When tricarbonyl(trimethylenemethane)ruthenium adsorbed on a full inhibitor layer of (dimethylamino)trimethylsilane (bound by SiMe3(NMe2) → SiC3H9* + C2H6N*; 0.8 per nm²) on bare amorphous HfO2 (1.19 nm² cell) is calculated with transition-state theory on r²SCAN+rVV10 (remark: not checked against measurements; one patch of a glass that a learned potential made; with estimated vibrations), the Arrhenius activation energy of molecular desorption (250 °C) is 0.98 eV, the log10 of the prefactor of molecular desorption in s⁻¹ (250 °C) is 17.8, the log10 of the rate constant of molecular desorption in s⁻¹ (150 °C) is 6.1, the log10 of the rate constant of molecular desorption in s⁻¹ (250 °C) is 8.3 and the log10 of the rate constant of molecular desorption in s⁻¹ (350 °C) is 9.8.